Relaxed structures from a DFT study of a Ga dangling bond (backed by three N) near the interface of SiO2 on the polar faces of Al0.25Ga0.75N

They can include metastable forms and reference structures, such as a clean host or a free molecule. Learned potentials proposed many of the starting structures, and made any amorphous part.

A reaction's end (Al20Ga59H7N75O73SSi33, net moment 1 μB), relaxed in r2SCAN:
268
Lattice="11.4786 0 0 -0.4415 11.4701 0 0.8757 -0.6175 24.9292" pbc="T T T"
N 2.239 8.837 0.43
N 8.434 7.178 0.497
N 4.559 11.047 0.563
N 9.336 4.152 0.659
N 6.182 4.888 0.724
N 3.236 5.713 0.69
N 0.097 6.442 0.67
N 5.367 7.921 0.662
N 1.806 0.404 0.847
N 7.157 1.896 0.843
N 0.969 3.388 0.822
N 10.69 9.554 0.821
N 7.716 10.311 0.814
N 10.308 1.132 0.911
N 4.064 2.693 0.937
Ga 7.967 5.399 1.239
Ga 1.857 7.022 1.238
Ga 10.231 7.705 1.215
Ga 4.033 9.285 1.195
Ga 6.727 0.077 1.323
Ga 3.675 0.84 1.278
Ga 11.089 4.694 1.307
Ga 7.152 8.508 1.295
Al 0.984 10.057 1.264
Al 0.527 1.652 1.438
Ga 8.941 2.388 1.379
Ga 2.718 3.973 1.401
Al 4.957 6.165 1.355
Al 9.418 10.848 1.402
Ga 5.843 3.163 1.477
N 7.956 5.44 3.222
N 1.9 7.003 3.227
N 10.201 7.712 3.189
N 7.08 8.477 3.237
N 4.032 9.215 3.194
N 1.026 9.975 3.179
N 6.695 0.084 3.271
N 3.65 0.848 3.256
N 0.553 1.643 3.301
N 8.891 2.402 3.321
N 2.733 3.994 3.333
N 11.095 4.685 3.253
N 4.932 6.209 3.256
N 9.365 10.788 3.276
N 5.832 3.2 3.388
Ga 0.092 6.473 3.845
Al 5.345 7.978 3.846
Ga 10.701 9.495 3.829
Ga 1.874 0.322 3.85
Ga 10.241 1.121 3.888
Ga 7.126 1.868 3.944
Ga 4.044 2.648 3.918
Ga 0.959 3.438 3.92
Ga 9.316 4.204 3.896
Al 6.241 4.966 3.905
Al 3.188 5.739 3.888
Ga 8.436 7.213 3.863
Al 2.307 8.749 3.853
Ga 7.578 10.269 3.883
Ga 4.494 11.012 3.887
N 1.848 0.33 5.799
N 10.219 1.112 5.818
N 9.358 4.211 5.841
N 6.236 4.958 5.801
N 3.15 5.743 5.793
N 0.106 6.442 5.819
N 8.43 7.231 5.811
N 5.324 8.013 5.758
N 2.32 8.723 5.779
N 10.677 9.502 5.776
N 7.521 10.301 5.835
N 7.094 1.832 5.881
N 4.027 2.642 5.857
N 0.917 3.449 5.851
N 4.506 10.995 5.851
Ga 3.619 0.835 6.446
Ga 0.515 1.627 6.41
Ga 8.883 2.399 6.421
Al 11.096 4.692 6.427
Al 1.846 6.969 6.399
Ga 10.21 7.721 6.408
Al 4.053 9.244 6.428
Ga 0.965 10.008 6.403
Ga 9.326 10.78 6.387
Al 6.665 0.078 6.456
Ga 5.8 3.176 6.487
Ga 2.706 3.947 6.452
Ga 7.991 5.45 6.493
Ga 4.924 6.232 6.491
Ga 7.089 8.495 6.462
N 6.639 0.095 8.35
N 0.525 1.593 8.344
N 8.867 2.391 8.338
N 11.089 4.667 8.312
N 1.846 6.946 8.304
N 10.167 7.734 8.348
N 4.081 9.214 8.345
N 9.307 10.773 8.317
N 3.573 0.873 8.397
N 5.756 3.211 8.45
N 2.738 3.903 8.4
N 7.94 5.424 8.444
N 7.044 8.464 8.423
N 0.95 10.055 8.373
N 4.97 6.225 8.486
Al 1.829 0.367 8.903
Ga 10.189 1.102 8.907
Ga 11.51 6.461 8.915
Ga 2.295 8.737 8.897
Ga 7.107 1.889 9.003
Al 4.021 2.64 8.988
Ga 0.944 3.396 8.994
Ga 9.323 4.16 9.005
Ga 3.186 5.677 9.046
Ga 10.612 9.51 8.951
Ga 7.534 10.274 8.962
Ga 4.446 11.024 9.032
Al 6.235 4.934 9.134
Ga 8.413 7.215 9.076
Al 5.339 7.988 9.122
N 1.775 0.365 10.788
N 10.163 1.117 10.812
N 11.54 6.496 10.83
N 7.168 1.886 10.938
N 3.997 2.623 10.855
N 0.906 3.315 10.942
N 9.35 4.099 10.926
N 2.241 8.709 10.874
N 10.608 9.542 10.938
N 7.551 10.286 10.876
N 8.44 7.216 11.019
N 4.391 10.978 11.02
N 6.252 4.918 11.097
N 3.122 5.731 11.054
N 5.284 8.04 11.083
Al 1.771 6.955 11.242
Ga 0.922 10.042 11.179
Al 0.416 1.55 11.411
Ga 6.649 0.107 11.514
Ga 3.546 0.876 11.504
Al 8.912 2.361 11.531
Ga 11.122 4.678 11.493
Ga 9.283 10.838 11.464
Ga 5.761 3.071 11.593
Ga 7.133 8.526 11.647
Ga 2.67 3.861 11.709
Ga 8.102 5.4 11.703
Ga 10.215 7.727 11.701
Al 3.906 9.242 11.701
Ga 4.924 6.211 11.799
O 11.65 1.053 13.059
O 5.387 2.23 13.181
O 9.224 2.163 13.235
O 11.461 5.183 13.21
H 10.483 7.895 13.2
O 6.863 -0.143 13.278
O 3.151 9.179 13.303
O 8.788 5.336 13.396
O 7.55 8.898 13.402
O 5.055 6.214 13.632
O 9.069 11.069 13.624
S 2.721 0.449 13.722
Si 10.261 1.126 13.888
Si 7.511 10.392 13.983
H 2.481 1.719 14.094
Si 10.189 5.275 14.194
H 3.932 0.365 14.301
Si 5.492 2.417 14.764
Si 3.285 9.145 14.927
O 6.616 3.563 14.996
Si 4.404 6.284 15.102
O 10.348 4.007 15.196
O 3.158 5.216 15.163
O 10.265 6.56 15.219
O 4.44 10.237 15.183
O 3.983 2.772 15.28
O 10.718 1.459 15.407
O 3.704 7.694 15.402
O 7.084 10.487 15.546
O 5.892 1.12 15.648
O 1.363 3.157 15.597
Si 2.856 3.783 15.838
O 1.959 9.479 15.83
Si 11.252 2.921 15.945
Si 5.6 11.018 15.981
O 8.059 5.503 16.113
Si 7.422 4.007 16.313
O 5.432 6.177 16.376
Si 9.191 6.662 16.41
O 8.78 8.24 16.614
O 11.005 9.7 16.744
O 8.458 2.88 16.829
Si 1.071 9.395 17.194
O 3.064 3.913 17.407
O 10.935 3.001 17.545
O 6.325 4.078 17.519
Si 9.567 9.394 17.457
O 5.288 10.683 17.515
Si 5.886 5.604 17.84
O 8.652 10.708 17.772
O 9.768 6.24 17.867
O 1.145 7.958 17.991
Si 9.414 2.902 18.149
O 1.59 10.553 18.232
O 7.188 6.221 18.636
Si 3.29 4.674 18.792
O 4.605 5.628 18.813
O 9.987 8.892 18.945
O 9.256 1.553 19.005
O 2.016 5.621 19.045
Si 8.725 5.754 19.015
Si 5.606 -0.359 19.063
Si 8.656 0.063 19.128
O 8.953 4.144 19.1
O 4.625 0.932 19.188
Si 1.529 7.125 19.35
O 7.089 0.137 19.433
Si 1.823 -0.329 19.74
O 3.518 3.468 19.818
O 2.177 1.241 19.886
O 4.655 9.781 19.872
O 2.753 7.924 20.033
Si 3.66 1.891 20.09
O 11.346 10.86 20.191
Si 10.123 9.821 20.274
O 9.127 6.458 20.404
O 11.774 6.878 20.396
O 8.823 10.752 20.415
Si 3.423 9.202 20.762
O 2.331 10.395 20.814
Si 10.385 7.121 21.175
O 10.272 8.714 21.42
O 4.305 1.92 21.563
O 5.751 -0.248 22.09
O 3.683 8.732 22.305
Si 5.213 1.157 22.627
O 10.216 6.471 22.69
O 6.168 8.621 23.128
O 5.316 4.178 23.208
O 1.565 7.297 23.192
O 8.746 4.105 23.342
O 11.473 4.216 23.27
O 2.716 4.703 23.307
O 6.411 1.929 23.404
O 10.128 1.901 23.36
O 7.399 6.251 23.381
O 8.152 -0.566 23.546
O 1.5 0.881 23.47
O 4.663 6.599 23.505
O 8.731 8.328 23.519
Si 2.666 8.392 23.543
Ga 5.97 10.348 23.515
Ga 1.143 5.565 23.644
O 1.922 9.854 23.648
O 10.29 10.358 23.615
O 4.085 0.623 23.746
Ga 6.986 3.721 23.712
Si 8.953 6.748 23.686
Si 10.164 3.447 23.77
Si 4.166 5.071 23.815
Si 6.133 7.222 23.811
Ga 11.233 0.599 23.86
Si 2.654 -0.067 24.015
Si 8.815 9.854 23.973
H 7.988 1.253 24.747
H 1.872 2.757 24.725
H 11.515 9.03 24.729
H 5.04 2.13 24.855

A reaction's end (Al20Ga59H7N75O73SSi33, net moment 1 μB), relaxed in r2SCAN:
268
Lattice="11.4786 0 0 -0.4415 11.4701 0 0.8757 -0.6175 24.9292" pbc="T T T"
N 2.26 8.857 0.433
N 8.454 7.201 0.498
N 4.588 11.074 0.556
N 9.363 4.175 0.659
N 6.207 4.913 0.727
N 3.266 5.736 0.689
N 0.123 6.461 0.677
N 5.391 7.951 0.66
N 7.184 1.922 0.844
N 0.998 3.409 0.824
N 10.711 9.574 0.827
N 7.743 10.345 0.815
N 1.828 0.421 0.863
N 10.334 1.153 0.911
N 4.094 2.717 0.937
Ga 7.994 5.422 1.244
Ga 1.885 7.042 1.243
Ga 10.256 7.723 1.22
Ga 4.06 9.315 1.194
Ga 6.75 0.103 1.325
Ga 3.706 0.863 1.274
Ga 11.116 4.713 1.312
Ga 7.178 8.539 1.296
Al 1.007 10.073 1.271
Al 0.553 1.674 1.443
Ga 8.969 2.411 1.385
Ga 2.749 3.995 1.401
Al 4.986 6.194 1.357
Al 9.444 10.871 1.41
Ga 5.872 3.188 1.484
N 7.993 5.458 3.227
N 1.937 7.017 3.23
N 10.235 7.726 3.194
N 7.118 8.499 3.238
N 4.071 9.236 3.195
N 1.061 9.986 3.182
N 6.733 0.103 3.272
N 3.69 0.867 3.252
N 0.587 1.662 3.303
N 8.927 2.422 3.327
N 2.772 4.012 3.333
N 11.129 4.7 3.255
N 4.971 6.23 3.26
N 9.4 10.807 3.28
N 5.869 3.22 3.394
Ga 1.915 0.339 3.84
Ga 0.128 6.486 3.85
Ga 10.734 9.51 3.832
Ga 10.278 1.139 3.893
Ga 4.082 2.665 3.924
Ga 0.997 3.457 3.921
Ga 9.354 4.224 3.906
Al 6.28 4.984 3.912
Al 3.228 5.755 3.892
Ga 8.469 7.232 3.871
Al 5.386 7.999 3.85
Al 2.349 8.763 3.853
Ga 7.614 10.29 3.892
Ga 4.534 11.032 3.891
Ga 7.162 1.884 3.952
N 1.902 0.342 5.781
N 10.268 1.127 5.822
N 0.964 3.465 5.849
N 6.285 4.972 5.809
N 3.201 5.752 5.798
N 0.152 6.445 5.824
N 8.47 7.247 5.822
N 5.379 8.031 5.763
N 2.375 8.729 5.777
N 10.717 9.51 5.776
N 7.569 10.32 5.844
N 7.138 1.842 5.888
N 4.073 2.655 5.863
N 9.406 4.227 5.854
N 4.559 11.011 5.854
Ga 0.575 1.638 6.397
Ga 8.927 2.41 6.423
Al 11.147 4.695 6.445
Al 1.892 6.975 6.396
Ga 10.256 7.725 6.406
Al 4.109 9.263 6.431
Ga 1.015 10.02 6.378
Ga 9.373 10.797 6.399
Al 6.714 0.09 6.479
Ga 3.667 0.844 6.451
Ga 5.848 3.188 6.495
Ga 2.749 3.956 6.46
Ga 8.037 5.466 6.506
Ga 4.976 6.253 6.492
Ga 7.138 8.521 6.482
N 0.612 1.596 8.317
N 8.917 2.4 8.335
N 11.149 4.649 8.344
N 1.893 6.94 8.303
N 10.223 7.719 8.346
N 4.151 9.235 8.345
N 1.012 10.054 8.326
N 9.375 10.793 8.33
N 6.701 0.1 8.379
N 3.629 0.877 8.398
N 2.784 3.906 8.409
N 7.106 8.499 8.45
N 5.814 3.221 8.457
N 7.994 5.439 8.467
N 5.031 6.249 8.488
Ga 2.357 8.748 8.847
Al 1.885 0.353 8.905
Ga 10.286 1.141 8.893
Ga 0.085 6.453 8.918
Ga 10.688 9.506 8.911
Ga 7.167 1.893 9.023
Al 4.075 2.641 8.986
Ga 1.008 3.355 9.037
Ga 9.367 4.154 9.008
Ga 3.252 5.679 9.029
Ga 7.613 10.305 9.023
Al 6.279 4.947 9.135
Ga 8.462 7.243 9.087
Al 5.399 8.016 9.144
Ga 4.499 11.047 9.072
N 1.833 0.293 10.768
N 10.307 1.204 10.765
N 4.049 2.641 10.838
N 2.324 8.688 10.794
N 0.13 6.456 10.869
N 10.702 9.489 10.866
N 7.241 1.895 10.959
N 0.973 3.258 11.021
N 9.399 4.096 10.953
N 3.201 5.739 11.033
N 8.484 7.249 11.034
N 7.69 10.34 10.958
N 6.294 4.937 11.105
N 5.35 8.082 11.114
N 4.446 11.014 11.064
Al 1.86 6.962 11.174
Ga 1.007 9.987 11.167
Ga 11.186 4.636 11.406
Ga 9.504 10.903 11.405
Al 9.004 2.321 11.544
Ga 6.725 0.124 11.594
Ga 3.578 0.913 11.591
Al 0.544 1.405 11.634
Ga 5.812 3.072 11.581
Ga 8.133 5.423 11.639
Ga 2.762 3.873 11.683
Ga 10.267 7.746 11.68
Ga 7.206 8.591 11.726
Al 3.929 9.272 11.691
Ga 4.979 6.249 11.819
O 11.113 0.152 12.9
O 5.39 2.198 13.14
O 9.288 1.977 13.239
H 10.553 7.869 13.185
O 2.984 9.176 13.213
O 11.515 5.148 13.304
O 8.868 5.4 13.323
O 6.842 -0.141 13.356
S 2.304 1.343 13.485
O 7.5 8.911 13.512
H 1.923 0.069 13.701
O 5.007 6.231 13.663
H 0.753 4.67 13.762
Si 10.105 0.833 14.038
Si 7.302 10.344 14.243
Si 10.115 5.285 14.271
O 8.752 11.071 14.556
Si 5.446 2.492 14.708
Si 3.135 9.292 14.832
O 6.655 3.58 14.882
O 3.925 10.677 15.016
O 4.012 3.118 15.144
O 10.276 3.953 15.138
Si 4.413 6.487 15.139
O 11.026 1.48 15.223
O 3.071 5.534 15.333
O 10.285 6.551 15.265
O 3.953 8.016 15.342
O 1.321 3.503 15.53
O 5.776 1.256 15.703
O 6.49 10.27 15.652
Si 2.864 3.998 15.826
O 1.79 9.366 15.756
Si 11.294 2.945 15.878
Si 5.595 -0.334 15.951
O 8.052 5.507 16.035
Si 7.393 4.011 16.234
O 5.416 6.285 16.421
Si 9.138 6.68 16.405
O 8.691 8.239 16.529
O 8.434 2.889 16.749
O 10.92 9.693 16.687
Si 0.973 9.392 17.159
O 3.064 3.877 17.403
O 6.282 4.091 17.419
Si 9.472 9.407 17.36
O 10.911 2.945 17.463
O 4.697 10.773 17.451
O 8.566 10.727 17.614
Si 5.844 5.596 17.835
O 9.713 6.261 17.854
O 1.064 7.982 17.994
Si 9.382 2.876 18.07
O 1.478 10.577 18.181
O 7.158 6.173 18.638
Si 3.222 4.659 18.792
O 4.577 5.558 18.827
O 9.159 1.529 18.909
O 9.842 8.891 18.857
Si 5.391 -0.315 18.99
Si 8.521 0.047 18.967
O 8.955 4.116 19.035
O 1.953 5.634 18.965
Si 8.697 5.722 19.004
O 6.939 0.096 19.126
O 4.535 1.029 19.278
Si 1.482 7.133 19.327
Si 1.688 -0.35 19.71
O 2.067 1.207 19.943
O 3.326 3.485 19.873
O 4.536 9.844 19.872
O 2.744 7.877 20.004
O 11.186 10.868 20.103
Si 3.521 1.918 20.172
Si 9.963 9.823 20.182
O 8.639 10.732 20.277
O 9.109 6.397 20.399
O 11.739 6.915 20.391
Si 3.328 9.193 20.738
O 2.149 10.302 20.773
Si 10.336 7.134 21.154
O 10.129 8.728 21.339
O 4.185 1.956 21.641
O 5.771 -0.181 22.059
O 3.648 8.758 22.277
Si 5.19 1.195 22.629
O 10.206 6.514 22.68
O 6.155 8.662 23.121
O 5.347 4.244 23.185
O 1.566 7.317 23.2
O 8.761 4.125 23.343
O 11.48 4.256 23.261
O 2.738 4.726 23.312
O 10.161 1.926 23.357
O 6.388 1.975 23.399
O 7.404 6.285 23.379
O 8.172 -0.534 23.536
O 1.529 0.9 23.479
O 4.663 6.646 23.512
Si 2.673 8.408 23.547
O 8.725 8.359 23.536
Ga 5.985 10.398 23.488
O 10.308 10.379 23.598
Ga 6.999 3.756 23.714
Ga 1.164 5.584 23.652
Si 8.957 6.78 23.693
O 1.925 9.868 23.667
O 4.118 0.598 23.771
Si 10.183 3.473 23.77
Si 4.187 5.108 23.814
Si 6.141 7.263 23.809
Ga 11.258 0.619 23.861
Si 2.671 -0.057 24.036
Si 8.833 9.887 23.974
H 8.02 1.28 24.748
H 1.901 2.776 24.727
H 11.538 9.047 24.734
H 5.085 2.154 24.856

A reaction's end (Al20Ga59H7N75O73SSi33, net moment 1 μB), relaxed in HSE06:
268
Lattice="11.4786 0 0 -0.4415 11.4701 0 0.8757 -0.6175 24.9292" pbc="T T T"
N 2.25 8.837 0.443
N 8.441 7.182 0.502
N 4.565 11.051 0.58
N 9.343 4.157 0.671
N 6.187 4.889 0.734
N 3.243 5.713 0.701
N 0.107 6.443 0.686
N 5.373 7.924 0.677
N 0.975 3.389 0.837
N 10.699 9.556 0.834
N 7.721 10.312 0.835
N 1.816 0.406 0.864
N 10.312 1.137 0.926
N 7.161 1.9 0.858
N 4.071 2.692 0.95
Ga 7.971 5.404 1.243
Ga 1.866 7.026 1.248
Ga 10.239 7.707 1.224
Ga 4.04 9.288 1.206
Ga 6.733 0.081 1.336
Ga 3.683 0.842 1.297
Ga 11.095 4.696 1.318
Ga 7.159 8.508 1.304
Al 0.993 10.058 1.272
Al 0.533 1.653 1.449
Ga 8.946 2.393 1.39
Ga 2.727 3.973 1.41
Al 4.963 6.167 1.364
Al 9.427 10.851 1.412
Ga 5.847 3.167 1.488
N 7.961 5.442 3.225
N 1.906 7.004 3.234
N 10.205 7.712 3.196
N 7.085 8.478 3.244
N 4.037 9.217 3.202
N 1.032 9.975 3.187
N 6.699 0.086 3.282
N 3.656 0.849 3.269
N 0.558 1.643 3.31
N 8.895 2.405 3.329
N 2.738 3.996 3.341
N 11.099 4.687 3.262
N 4.937 6.211 3.263
N 9.37 10.789 3.285
N 5.836 3.202 3.397
Ga 10.707 9.495 3.832
Ga 1.88 0.321 3.855
Ga 10.246 1.122 3.889
Ga 4.049 2.652 3.925
Ga 0.963 3.44 3.924
Ga 9.32 4.207 3.901
Al 6.246 4.968 3.909
Al 3.192 5.742 3.894
Ga 0.098 6.475 3.85
Ga 8.439 7.214 3.868
Al 5.349 7.979 3.851
Al 2.314 8.748 3.859
Ga 7.581 10.27 3.886
Ga 4.5 11.012 3.895
Ga 7.131 1.87 3.95
N 1.852 0.329 5.802
N 10.222 1.112 5.819
N 9.361 4.211 5.844
N 6.24 4.959 5.803
N 3.154 5.742 5.797
N 0.11 6.443 5.821
N 8.433 7.232 5.814
N 5.329 8.013 5.76
N 2.323 8.724 5.784
N 10.681 9.501 5.778
N 7.525 10.301 5.837
N 7.097 1.833 5.884
N 4.03 2.643 5.862
N 0.921 3.449 5.853
N 4.508 10.995 5.855
Ga 3.621 0.836 6.446
Ga 0.518 1.627 6.408
Ga 8.887 2.398 6.42
Al 11.1 4.692 6.425
Al 1.85 6.968 6.399
Ga 10.213 7.722 6.407
Al 4.058 9.243 6.427
Ga 0.968 10.008 6.403
Ga 9.33 10.78 6.386
Al 6.669 0.078 6.456
Ga 5.802 3.177 6.486
Ga 2.708 3.947 6.451
Ga 7.993 5.452 6.492
Ga 4.928 6.234 6.488
Ga 7.091 8.496 6.461
N 6.642 0.095 8.348
N 0.527 1.592 8.34
N 8.869 2.39 8.336
N 11.091 4.665 8.308
N 1.849 6.945 8.305
N 10.168 7.733 8.345
N 4.084 9.213 8.342
N 9.309 10.771 8.314
N 3.575 0.872 8.394
N 5.759 3.212 8.446
N 2.738 3.902 8.396
N 7.942 5.424 8.441
N 7.046 8.465 8.42
N 0.952 10.054 8.372
N 4.973 6.225 8.48
Al 1.83 0.368 8.897
Ga 10.192 1.1 8.9
Ga 11.512 6.459 8.904
Ga 2.299 8.737 8.889
Ga 10.612 9.509 8.947
Ga 7.109 1.89 8.997
Al 4.023 2.64 8.98
Ga 0.945 3.393 8.988
Ga 9.324 4.159 8.997
Ga 3.192 5.675 9.039
Ga 7.535 10.274 8.956
Ga 4.449 11.023 9.024
Al 6.236 4.935 9.13
Ga 8.413 7.214 9.071
Al 5.341 7.987 9.118
N 1.775 0.363 10.78
N 10.163 1.113 10.802
N 3.998 2.621 10.845
N 11.544 6.494 10.819
N 7.167 1.886 10.931
N 0.904 3.313 10.934
N 9.35 4.101 10.915
N 2.24 8.709 10.864
N 10.61 9.543 10.93
N 7.553 10.287 10.869
N 3.124 5.731 11.041
N 8.439 7.216 11.011
N 4.391 10.978 11.008
N 6.251 4.918 11.091
N 5.285 8.04 11.078
Al 1.775 6.954 11.213
Ga 0.922 10.041 11.165
Al 0.414 1.546 11.399
Ga 6.651 0.105 11.502
Ga 3.545 0.875 11.487
Al 8.915 2.361 11.513
Ga 11.121 4.677 11.485
Ga 9.285 10.837 11.457
Ga 5.761 3.071 11.584
Ga 7.134 8.529 11.637
Ga 2.669 3.859 11.691
Ga 8.101 5.399 11.691
Ga 10.218 7.725 11.685
Al 3.904 9.243 11.688
Ga 4.921 6.21 11.791
O 11.648 1.035 13.042
O 5.371 2.248 13.178
O 9.236 2.166 13.213
O 11.442 5.188 13.199
H 10.489 7.89 13.19
O 6.857 -0.139 13.265
O 3.146 9.185 13.289
O 8.778 5.329 13.384
O 7.544 8.91 13.39
O 5.042 6.207 13.625
O 9.058 11.076 13.609
S 2.72 0.444 13.704
Si 10.261 1.125 13.867
Si 7.501 10.401 13.971
H 2.471 1.704 14.095
Si 10.175 5.276 14.183
H 3.922 0.352 14.295
Si 5.471 2.415 14.76
Si 3.274 9.139 14.911
O 6.594 3.556 15.001
Si 4.393 6.279 15.092
O 10.346 4.015 15.189
O 3.154 5.207 15.155
O 10.24 6.56 15.207
O 4.428 10.226 15.177
O 3.965 2.764 15.285
O 10.715 1.466 15.384
O 3.686 7.687 15.377
O 7.069 10.492 15.532
O 5.868 1.111 15.631
O 1.351 3.157 15.594
Si 2.842 3.781 15.836
O 1.952 9.468 15.821
Si 11.241 2.923 15.933
Si 5.584 11.013 15.969
O 8.033 5.51 16.101
Si 7.403 4.013 16.307
O 5.41 6.181 16.375
Si 9.17 6.661 16.398
O 8.773 8.239 16.609
O 11.006 9.68 16.736
O 8.447 2.896 16.817
Si 1.069 9.382 17.187
O 3.038 3.924 17.403
Si 9.567 9.388 17.447
O 10.919 2.994 17.531
O 6.312 4.084 17.514
O 5.272 10.681 17.502
Si 5.87 5.605 17.835
O 8.661 10.706 17.757
O 9.745 6.233 17.851
O 1.153 7.952 17.991
Si 9.401 2.906 18.135
O 1.579 10.546 18.219
O 7.173 6.218 18.633
Si 3.278 4.667 18.793
O 4.592 5.618 18.809
O 9.982 8.894 18.936
O 9.232 1.555 18.983
Si 8.709 5.749 19.004
Si 5.602 -0.372 19.052
Si 8.654 0.06 19.107
O 8.943 4.142 19.092
O 2.007 5.611 19.065
O 4.63 0.922 19.189
O 7.088 0.112 19.414
Si 1.528 7.12 19.352
Si 1.822 -0.343 19.728
O 3.514 3.45 19.803
O 2.184 1.223 19.882
O 4.653 9.776 19.871
O 2.76 7.909 20.03
Si 3.664 1.879 20.086
O 11.347 10.849 20.184
Si 10.116 9.822 20.261
O 9.124 6.454 20.386
O 11.767 6.897 20.395
O 8.827 10.765 20.396
Si 3.421 9.188 20.757
O 2.324 10.372 20.796
Si 10.369 7.126 21.164
O 10.243 8.718 21.408
O 4.308 1.915 21.557
O 5.757 -0.238 22.114
O 3.676 8.725 22.301
Si 5.21 1.165 22.635
O 10.194 6.483 22.678
O 5.331 4.209 23.209
O 1.576 7.299 23.218
O 6.161 8.628 23.156
O 11.468 4.24 23.288
O 2.73 4.707 23.324
O 6.396 1.947 23.414
O 10.149 1.915 23.373
O 8.75 4.109 23.363
O 7.399 6.261 23.395
O 1.504 0.875 23.501
O 4.662 6.614 23.53
O 8.725 8.335 23.54
Ga 5.978 10.357 23.533
O 8.159 -0.562 23.576
Si 2.68 8.391 23.556
Ga 6.989 3.729 23.72
Ga 1.16 5.567 23.662
Si 8.951 6.756 23.693
O 1.946 9.857 23.67
O 10.292 10.358 23.65
O 4.085 0.635 23.755
Si 10.171 3.459 23.785
Si 4.177 5.082 23.828
Si 6.136 7.228 23.83
Ga 11.236 0.602 23.877
Si 2.665 -0.065 24.036
Si 8.818 9.856 23.999
H 1.877 2.749 24.743
H 11.523 9.039 24.744
H 7.993 1.254 24.764
H 5.05 2.118 24.869
